DFT results

Formula	Symmetry	System	Functional	off-center displacement of Gd (charge state +1) [Å]
ordered Hf0.5Zr0.5O2	Cmmm	Gd incorporated on the Zr sublattice (Gd(Zr))	HSE	0.08